Within AM05, a P substitutional on C (PC) in Ti<sub>2</sub>AlC MAX phase (P6<sub>3</sub>/mmc) (sublattice concentration 1/8) is found to have a N(E) within ~0.4 eV of E<sub>F</sub> of 0.422 states/eV per atom.
Within rSCAN, Si2GeC (P-4m2) is found to have a N(E) within ~0.4 eV of E<sub>F</sub> of 0.121 states/eV per atom.
Within r2SCAN+D3(BJ), a neutral Ti monovacancy (VTi) (3-fold site) in Ti<sub>8</sub>C<sub>5</sub> (R-3m) (simulation box of 26 atoms) is found to have a N(E) within ~0.4 eV of E<sub>F</sub> of 0.558 states/eV per atom.
A Cu substitutional on Li (CuLi) (site 2 of 6) in Li<sub>3</sub>Mg<sub>2</sub> (P3m1) (sublattice concentration 1/24) was studied in PBE+D3(BJ), where its N(E) within ~0.4 eV of E<sub>F</sub> equals 0.414 states/eV per atom.
Within DFT-PBEsol, a neutral N monovacancy (VN) in Nb<sub>3</sub>CN<sub>2</sub> (P-6m2) (simulation box of 24 atoms) is found to have a N(E) within ~0.4 eV of E<sub>F</sub> of 0.362 states/eV per atom.
Within DFT-r2SCAN, a neutral O monovacancy (VO) (next to 1 Ir, 1 Ti and 1 W) in WTiIr<sub>2</sub>O<sub>8</sub> (Immm) (simulation box of 24 atoms) is found to have a N(E) within ~0.4 eV of E<sub>F</sub> of 0.151 states/eV per atom.
A neutral Cr antisite on the Ta site (CrTa) in CrTaS<sub>4</sub> (P-6m2) (simulation box of 24 atoms) was studied in rev-vdW-DF2, where its N(E) within ~0.4 eV of E<sub>F</sub> equals 0.404 states/eV per atom, its spin polarization ratio near the Fermi energy equals -13.89 %, its net μ<sub>spin</sub> per cell equals 0.890 Bohr magnetons and its maximum spin magnetic moment on a single atom equals 0.937 Bohr magnetons.
TiSnS<sub>4</sub> (P2/m) was studied in PBE+D3(BJ), where its N(E) within ~0.4 eV of E<sub>F</sub> equals 0.195 states/eV per atom.
Within RPBE, a neutral Si vacancy in YNi2Si2 (I4/mmm) (25-atom cell) is found to have a N(E) within ~0.4 eV of E<sub>F</sub> of 0.644 states/eV per atom.
Within DFT (LDA), Ga substituting for Si (next to 3 Ni and 6 Pd) in PdNiSi (P31m) (1 in 9) is found to have a N(E) within ~0.4 eV of E<sub>F</sub> of 0.280 states/eV per atom.
Within DFT-PBEsol, a Bi substitutional on Ti (BiTi) (site 1 of 3) in Ti<sub>3</sub>NbCN<sub>3</sub> (R3m) (sublattice concentration 1/12) is found to have a N(E) within ~0.4 eV of E<sub>F</sub> of 0.392 states/eV per atom.
Within DFT-r2SCAN, a Mo substitutional on Hf (MoHf) in ordered Hf<sub>0.5</sub>Ti<sub>0.5</sub>TaNbC<sub>3</sub> (P3m1) (sublattice concentration 1/4) is found to have a N(E) within ~0.4 eV of E<sub>F</sub> of 0.311 states/eV per atom.
Within DFT (LDA), a Ta substitutional on Nb (TaNb) in NbWS<sub>2</sub>Se<sub>2</sub> (P-6m2) (sublattice concentration 1/4) is found to have a N(E) within ~0.4 eV of E<sub>F</sub> of 0.391 states/eV per atom.
A Sc substitutional on Hf (ScHf) in hafnium(IV) carbide (HfC) (I4/mmm) (25% Sc doping, +0.5% biaxial strain in the (001) plane) was studied in SCAN, where its N(E) within ~0.4 eV of E<sub>F</sub> equals 0.260 states/eV per atom.
Within DFT-r2SCAN, Hf<sub>3</sub>Zr<sub>2</sub>TiN<sub>6</sub> (P2/m) is found to have a N(E) within ~0.4 eV of E<sub>F</sub> of 0.322 states/eV per atom.
Within AM05, gold (Au) is found to have a N(E) within ~0.4 eV of E<sub>F</sub> of 0.323 states/eV per atom.
Within DFT-PBE, HfMoN<sub>2</sub> (P-6) is found to have a N(E) within ~0.4 eV of E<sub>F</sub> of 0.207 states/eV per atom.
Within DFT-PBE, a Cl substitutional on N (ClN) (site 1 of 3) in Ti<sub>3</sub>Hf<sub>2</sub>C<sub>2</sub>N<sub>3</sub> (R3m) (Cl doping level: 11.1%) is found to have a N(E) within ~0.4 eV of E<sub>F</sub> of 0.303 states/eV per atom.
A vanadium substitutional on Ti (next to 3 S and 3 Se) in Ti<sub>3</sub>SeS<sub>2</sub> (P-6m2) (V doping level: 16.7%) was studied in GFN1-xTB (tight binding), where its N(E) within ~0.4 eV of E<sub>F</sub> equals 2.709 states/eV per atom.
LaYCu<sub>2</sub>Sb<sub>4</sub> (P4mm) was studied in DFT-PBE, where its N(E) within ~0.4 eV of E<sub>F</sub> equals 0.275 states/eV per atom.
Within rev-vdW-DF2, PdTaNbS<sub>6</sub> (Cm) is found to have a N(E) within ~0.4 eV of E<sub>F</sub> of 0.159 states/eV per atom.
Within optB88-vdW, a Ca substitutional on Sr (CaSr) in SrAg<sub>2</sub>Ga (R-3m) (Ca doping level: 12.5%) is found to have a N(E) within ~0.4 eV of E<sub>F</sub> of 0.472 states/eV per atom.
Hf<sub>3</sub>Ru<sub>3</sub>BiAsP (P-6) was studied in DFT-PBE, where its N(E) within ~0.4 eV of E<sub>F</sub> equals 0.488 states/eV per atom.
A neutral Hf antisite on the Nb site (HfNb) in Hf<sub>2</sub>Ti<sub>2</sub>NbN<sub>5</sub> (Imm2) (simulation box of 50 atoms) was studied in DFT-PBEsol, where its N(E) within ~0.4 eV of E<sub>F</sub> equals 0.398 states/eV per atom.